Calculations on a bilayer of WSSe (S-W-Se from the bottom) on MoSe2 with its upper layer shifted 7/12 of the cell's long diagonal from AbA AbA stacking (sites lettered from the bottom, anions in capitals, strained to a common lattice, AbA BcB is at 1/3) with r2SCAN+rVV10 (remark: not checked against measurements) yield a stacking energy relative to AbA BcB of 12.13 meV per unit cell, a van der Waals gap (distance between facing atomic planes) of 3.243 Å and an electrostatic potential jump from the vacuum below to the vacuum above of 703.7 mV.
With HSE06-D3(BJ) on r2SCAN+rVV10 geometries, we obtain for a bilayer of WSSe (Se-W-S from the bottom) on MoSSe (S-Mo-Se from the bottom) in AbA AbA stacking (atomic planes listed from the bottom, A/B/C for anions, layers strained to share one in-plane unit cell) (remark: not checked against measurements; sensitive to the layer spacing, which this method didn't relax) a stacking energy relative to AbA BcB of 123.27 meV per unit cell.
With r2SCAN+rVV10, we obtain for a bilayer of MoSSe (Se-Mo-S from the bottom) on MoSe2 with its upper layer shifted 1/6 of the cell's long diagonal from AbA AbA stacking (sites lettered from the bottom, anions in capitals, strained to a common lattice, AbA BcB is at 1/3) (remark: not checked against measurements) a stacking energy relative to AbA BcB of 42.11 meV per unit cell, a van der Waals gap (distance between facing atomic planes) of 3.629 Å and an electrostatic potential jump from the vacuum below to the vacuum above of -733.1 mV.
With r2SCAN+rVV10, we obtain for a parallel bilayer of H-MoTe2 with its upper layer shifted 5/12 of the cell's long diagonal from AbA AbA stacking (at -1% biaxial strain, sites lettered from the bottom, anions in capitals, AbA BcB is at 1/3) (remark: not checked against measurements) a stacking energy relative to AbA BcB of 9.91 meV per unit cell, a van der Waals gap (distance between facing atomic planes) of 3.669 Å and an electrostatic potential jump from the vacuum below to the vacuum above of -29.8 mV.
With rev-vdW-DF2, we obtain for a bilayer of WSSe (S-W-Se from the bottom) midway between AbA BcB and AbA CaC stacking (atomic planes listed from the bottom, A/B/C for anions and a/b/c for cations) (remark: not checked against measurements; sensitive to the choice of valence shells) a stacking energy relative to AbA BcB of 19.51 meV per unit cell and a van der Waals gap (distance between facing atomic planes) of 3.230 Å.
With LDA, we obtain for a bilayer of H-MoSTe (S-Mo-Te from the bottom) on WSe2 midway between AbA BcB and AbA CaC stacking (atomic planes listed from the bottom, A/B/C for anions, layers strained to share one in-plane unit cell) (remark: not checked against measurements) a stacking energy relative to AbA BcB of 28.67 meV per unit cell, a van der Waals gap (distance between facing atomic planes) of 3.054 Å and an electrostatic potential jump from the vacuum below to the vacuum above of 1290.9 mV.
Calculations on a parallel bilayer of MoS2 midway between AbA BcB and AbA CaC stacking (at +1% biaxial strain, sites lettered from the bottom, anions in capitals) with HSE06-D3(BJ) on r2SCAN+rVV10 geometries (remark: not checked against measurements; sensitive to the layer spacing, which this method didn't relax) yield a stacking energy relative to AbA BcB of 25.06 meV per unit cell.
With r2SCAN+rVV10, we obtain for a parallel bilayer of WS2 with its upper layer shifted 1/6 of the cell's long diagonal from AbA AbA stacking (at -4% biaxial strain, sites lettered from the bottom, anions in capitals, AbA BcB is at 1/3) (remark: not checked against measurements) a stacking energy relative to AbA BcB of 35.27 meV per unit cell, a van der Waals gap (distance between facing atomic planes) of 3.487 Å and an electrostatic potential jump from the vacuum below to the vacuum above of -6.8 mV.
With LDA, we obtain for a bilayer of MoSSe (Se-Mo-S from the bottom) on MoSSe (S-Mo-Se from the bottom) in AbA AbA stacking (atomic planes listed from the bottom, A/B/C for anions and a/b/c for cations) (remark: not checked against measurements) a stacking energy relative to AbA BcB of 64.85 meV per unit cell and a van der Waals gap (distance between facing atomic planes) of 3.819 Å.
Calculations on a bilayer of WSSe (Se-W-S from the bottom) on WSe2 in AbA AbA stacking (atomic planes listed from the bottom, A/B/C for anions, layers strained to share one in-plane unit cell) with optB86b-vdW (remark: not checked against measurements; sensitive to the choice of valence shells) yield a stacking energy relative to AbA BcB of 67.13 meV per unit cell and a van der Waals gap (distance between facing atomic planes) of 3.806 Å.
Calculations on a bilayer of H-WSTe (Te-W-S from the bottom) on WSe2 in AbA AbA stacking (atomic planes listed from the bottom, A/B/C for anions, layers strained to share one in-plane unit cell) with r2SCAN+rVV10 (remark: not checked against measurements) yield a stacking energy relative to AbA BcB of 62.03 meV per unit cell, a van der Waals gap (distance between facing atomic planes) of 4.047 Å and an electrostatic potential jump from the vacuum below to the vacuum above of -1405.0 mV.
Calculations on a parallel bilayer of MoSe2 on WSe2 with its upper layer shifted 7/12 of the cell's long diagonal from AbA AbA stacking (sites lettered from the bottom, anions in capitals, strained to a common lattice, AbA BcB is at 1/3) with r2SCAN+rVV10 (remark: not checked against measurements) yield a stacking energy relative to AbA BcB of 9.29 meV per unit cell, a van der Waals gap (distance between facing atomic planes) of 3.333 Å and an electrostatic potential jump from the vacuum below to the vacuum above of -2.4 mV.
With r2SCAN+rVV10, we obtain for a parallel bilayer of WS2 on MoS2 with its upper layer shifted 5/6 of the cell's long diagonal from AbA AbA stacking (sites lettered from the bottom, anions in capitals, strained to a common lattice, AbA BcB is at 1/3) (remark: not checked against measurements) a stacking energy relative to AbA BcB of 41.69 meV per unit cell, a van der Waals gap (distance between facing atomic planes) of 3.465 Å and an electrostatic potential jump from the vacuum below to the vacuum above of 29.0 mV.